## MgO(111) (hydroxylated, bridging OH: 13.1 nm⁻²), surface Mg atom (bonded to 5 O; 1.1 Å below the adsorbate-free surface's top heavy atom; one of 3 alike) beside the adsorbed product of the step OH* + EtSH → SEt* + H2O, surface coverage 1.09 nm⁻²
r2SCAN ΔSCF on r2SCAN+rVV10 geometries results
remark: its lab check passed, but had no case like this; its calibration, in a metal, may not carry over; the product may have lower forms
Mg 2p3/2 core-level binding energy (CLBE, from the surface's pre-adsorption vacuum level, aligned to one measured peak): 51.71 eV

## amorphous SiO₂ with 4.1 OH groups/nm², Mg atom (bonded to 6 C, and to 2 O of the surface) of intact adsorbed MgCp2, surface coverage 0.69 nm⁻²
r2SCAN ΔSCF on r2SCAN+rVV10 geometries results
remark: its lab check passed, but had no case like this; one small patch, and a learned potential made the glass; the surface is metastable, as it has a lower form; partly dissociated, with a bond stretched by over 18%; its calibration, in a metal, may not carry over
Mg 2p3/2 core-level binding energy (CLBE, from the surface's pre-adsorption vacuum level, aligned to one measured peak): 55.85 eV

## silicon (100) surface (2×1) whose dimers each carry one hydrogen atom and one NH₂ group, with all the groups on the same side of the row, Mg atom (bonded to 7 C, and to 2 N of the surface) of intact adsorbed MgCp2, surface coverage 0.85 nm⁻²
HSE06 ΔSCF on r2SCAN+rVV10 geometries results
remark: its lab check passed, but had no case like this; partly dissociated, with a bond stretched by over 18%; its calibration, in a metal, may not carry over
Mg 2p3/2 core-level binding energy (CLBE, from the surface's pre-adsorption vacuum level, aligned to one measured peak): 54.45 eV

## adsorbate-free Rh (111) facet, Mg atom (bonded to 6 C, and to 3 Rh of the surface) of intact adsorbed MgCp2, surface coverage 1.01 nm⁻²
RPBE ΔSCF on r2SCAN+rVV10 geometries results
remark: its lab check passed, but had no case like this; partly dissociated, with a bond stretched by over 18%; its calibration, in a metal, may not carry over; at best metastable, as a reacted form is lower
EB(Mg 2p3/2) (EF = 0, calibrated to one experimental line): 49.91 eV